First-principles data

PET-OMAD-S (machine-learned potential) gives Pt8In2P (space group P4/mmm) a lowest optical phonon at the zone centre (negative if imaginary) of 43.96 cm⁻¹.
WC predicts that SiGe (space group I-4m2) has a lowest optical phonon at the zone centre (negative if imaginary) of 79.64 cm⁻¹.
PET-OMat-S (machine-learned potential) predicts that Au3Sn (space group Pm-3m) has a lowest optical phonon at the zone centre (negative if imaginary) of 31.68 cm⁻¹.
MACE-MPA-0 (machine-learned potential) predicts that KLaHfO4 (space group P4/nmm) has a lowest optical phonon at the zone centre (negative if imaginary) of 37.67 cm⁻¹.
PBEsol predicts that HgCdSeTe (space group Pmm2) has a lowest optical phonon at the zone centre (negative if imaginary) of 24.44 cm⁻¹.
PBE predicts that hexagonal-diamond Ge (space group P63/mmc) (+2.4% uniaxial strain along [11-20], other dimensions held) has a lowest optical phonon at the zone centre (negative if imaginary) of 52.00 cm⁻¹.
r2SCAN predicts that PtCoAl4 (space group P4/mmm) has a lowest optical phonon at the zone centre (negative if imaginary) of 112.1 cm⁻¹.
PET-OMAD-S (machine-learned potential) predicts that AuZn3 (space group Pm-3m) has a lowest optical phonon at the zone centre (negative if imaginary) of 85.54 cm⁻¹.
PBE predicts that cubic Ag2O (space group Pn-3m) (+2.4% shear strain between [001] and [110]) has a lowest optical phonon at the zone centre (negative if imaginary) of 38.94 cm⁻¹.
vdW-DF-cx gives SnPbSSe (space group R3m) a lowest optical phonon at the zone centre (negative if imaginary) of 55.96 cm⁻¹.
MACE-MPA-0+D3(BJ) (machine-learned potential) predicts that Ga3AsSb2 (space group I-4m2) (uniaxial [001] strain of -1.2%) has a lowest optical phonon at the zone centre (negative if imaginary) of 53.75 cm⁻¹.
PET-MAD-S 1.6 (machine-learned potential) predicts that PtCu2 (space group P-3m1) (under biaxial strain of +1% in the (0001) plane) has a lowest optical phonon at the zone centre (negative if imaginary) of 85.69 cm⁻¹.
LDA gives hcp In (space group P63/mmc) a lowest optical phonon at the zone centre (negative if imaginary) of 18.95 cm⁻¹.
MACE-MPA-0 (machine-learned potential) gives NiSc (space group Pm-3m) (under biaxial strain of -1.5% in the (001) plane) a lowest optical phonon at the zone centre (negative if imaginary) of 176.2 cm⁻¹.
MACE-MPA-0 (machine-learned potential) predicts that CdSnSi2O7 (space group C2) has a lowest optical phonon at the zone centre (negative if imaginary) of 46.73 cm⁻¹.
LDA predicts that 1T-SnSe2 (space group P-3m1) (under biaxial strain of -1% in the (0001) plane) has a lowest optical phonon at the zone centre (negative if imaginary) of 127.7 cm⁻¹.